DFT results

r2SCAN gives NaLa2RuO6 in P21/c a C44 of 66.5 GPa, a C55 of 54.1 GPa, a C66 of 64.7 GPa, a C15 of -1.9 GPa, a C25 of -11.6 GPa and a C35 of 12.2 GPa.

r2SCAN gives ThCr2Si2-type BaRh2As2 a C11 of 150 GPa, a C12 of 56.0 GPa, a C13 of 59.2 GPa, a C33 of 103 GPa, a C44 of 34.8 GPa and a C66 of 72.5 GPa.

r2SCAN predicts that Ga4 Y3 Zn2 in C2/m, no. 12 has a C46 of -1.8 GPa.

r2SCAN+rVV10 gives Cu1 Se4 Te1 in P2/c, no. 13 a C44 of 18.9 GPa, a C55 of 18.9 GPa, a C66 of 13.3 GPa, a C15 of 5.7 GPa, a C25 of 1.8 GPa and a C35 of 5.1 GPa.

r2SCAN gives Ag2 Ge1 Ni1 S4 in P1, no. 1 a C44 of 25.2 GPa, a C55 of 21.9 GPa, a C66 of 26.9 GPa, a C14 of -4.0 GPa, a C15 of -1.2 GPa and a C16 of -0.9 GPa.

r2SCAN predicts that In2 O2 Y5 in Imma, no. 74 has a C44 of 31.1 GPa, a C55 of 29.8 GPa and a C66 of 45.0 GPa.

r2SCAN predicts that Ag1 Lu1 Sn1 in P-62m, no. 189 has a C11 of 133 GPa, a C12 of 47.8 GPa, a C13 of 64.7 GPa, a C33 of 134 GPa and a C44 of 53.2 GPa.

r2SCAN predicts that Cu1 Mo1 Ti1 in P4/nmm, no. 129 has a C11 of 308 GPa, a C12 of 136 GPa, a C13 of 114 GPa, a C33 of 307 GPa, a C44 of 78.8 GPa and a C66 of 93.2 GPa.

r2SCAN gives Cu1 F1 S1 in P-1, no. 2 a C24 of -4.5 GPa, a C25 of -3.2 GPa, a C26 of 3.0 GPa, a C34 of -2.3 GPa, a C35 of -10.8 GPa and a C36 of 1.8 GPa.

r2SCAN predicts that Ga4 Ni1 Tb1 in Cmcm, no. 63 has a C11 of 176 GPa, a C12 of 51.8 GPa, a C13 of 80.8 GPa, a C22 of 181 GPa, a C23 of 57.5 GPa and a C33 of 153 GPa.

r2SCAN gives Ga1 Mo1 Pd6 in P4/mmm, no. 123 a C11 of 275 GPa, a C12 of 155 GPa, a C13 of 155 GPa, a C33 of 265 GPa, a C44 of 95.3 GPa and a C66 of 98.7 GPa.

r2SCAN+rVV10 gives C16H12AgClN2O4S in P-1, no. 2 a C45 of 0.0 GPa, a C46 of 0.9 GPa and a C56 of -0.3 GPa.

r2SCAN gives Al3 Hf2 Ni1 Pt2 Zr1 in Amm2, no. 38 a C11 of 219 GPa, a C12 of 133 GPa, a C13 of 137 GPa, a C22 of 274 GPa, a C23 of 97.8 GPa and a C33 of 272 GPa.

r2SCAN predicts that gamma-MgH2 has a C44 of 36.6 GPa, a C55 of 40.5 GPa and a C66 of 42.4 GPa.

r2SCAN predicts that PdZn3 in Pmmn has a C44 of 22.4 GPa, a C55 of 52.9 GPa and a C66 of 32.0 GPa.

r2SCAN predicts that Ag2 Cu1 O12 P4 in C2/c, no. 15 has a C11 of 170 GPa, a C12 of 6.6 GPa, a C13 of 57.9 GPa, a C22 of 68.4 GPa, a C23 of 12.6 GPa and a C33 of 78.7 GPa.

r2SCAN+rVV10 gives C4H11GaN2S2 in P21/c a C11 of 51.7 GPa, a C12 of 12.6 GPa, a C13 of 11.8 GPa, a C22 of 30.8 GPa, a C23 of 17.5 GPa and a C33 of 24.2 GPa.

r2SCAN predicts that Cl2 O2 U1 in Pnma, no. 62 has a C44 of 20.3 GPa, a C55 of 21.5 GPa and a C66 of 11.1 GPa.

r2SCAN gives NiAlP in F-43m a C11 of 184 GPa, a C12 of 132 GPa and a C44 of 83.2 GPa.

r2SCAN predicts that YPt5Al in P4/mmm has a C11 of 257 GPa, a C12 of 159 GPa, a C13 of 143 GPa, a C33 of 242 GPa, a C44 of 73.2 GPa and a C66 of 106 GPa.

r2SCAN gives Mn1 Sc5 in C2/m, no. 12 a C44 of 46.2 GPa, a C55 of 35.1 GPa, a C66 of 45.0 GPa, a C15 of -11.9 GPa, a C25 of -4.2 GPa and a C35 of 16.5 GPa.

r2SCAN+U gives F1 O2 W1 in Pc, no. 7 a C46 of 1.7 GPa.

r2SCAN predicts that CaNbN2 in R-3m has a C11 of 410 GPa, a C12 of 99.9 GPa, a C13 of 109 GPa, a C33 of 398 GPa, a C44 of 144 GPa and a C14 of 21.9 GPa.

r2SCAN predicts that As3 La1 Zn3 in R-3, no. 148 has a C11 of 125 GPa, a C12 of 36.4 GPa, a C13 of 33.1 GPa, a C33 of 114 GPa, a C44 of 28.0 GPa and a C14 of 1.3 GPa.

r2SCAN predicts that Nb2 Rh9 Sc1 in P4/mmm, no. 123 has a C11 of 379 GPa, a C12 of 180 GPa, a C13 of 177 GPa, a C33 of 370 GPa, a C44 of 167 GPa and a C66 of 175 GPa.

r2SCAN predicts that F2 O3 Sr4 in C2/m, no. 12 has a C11 of 113 GPa, a C12 of 40.3 GPa, a C13 of 48.7 GPa, a C22 of 138 GPa, a C23 of 36.4 GPa and a C33 of 114 GPa.

r2SCAN gives Al7 Cu1 in Fm-3m, no. 225 a C11 of 155 GPa, a C12 of 71.6 GPa and a C44 of 62.2 GPa.

r2SCAN gives In1 Lu1 Pd1 in P-62m, no. 189 a C11 of 154 GPa, a C12 of 78.8 GPa, a C13 of 86.7 GPa, a C33 of 112 GPa and a C44 of 48.3 GPa.

r2SCAN gives Pd8 Pt2 Sn1 in C2/m, no. 12 a C11 of 281 GPa, a C12 of 171 GPa, a C13 of 128 GPa, a C22 of 232 GPa, a C23 of 182 GPa and a C33 of 277 GPa.

r2SCAN gives Cu1 Pd2 Y3 in P21/m, no. 11 a C46 of 0.9 GPa.

r2SCAN+rVV10 gives C6H8Cl2N4S2 in P21/c, no. 14 a C44 of 7.1 GPa, a C55 of 15.8 GPa, a C66 of 10.2 GPa, a C15 of -8.1 GPa, a C25 of -1.7 GPa and a C35 of -8.8 GPa.

r2SCAN predicts that stannite Cu2ZnSiS4 in I-42m, no. 121 has a C11 of 122 GPa, a C12 of 73.3 GPa, a C13 of 71.4 GPa, a C33 of 119 GPa, a C44 of 52.4 GPa and a C66 of 52.2 GPa.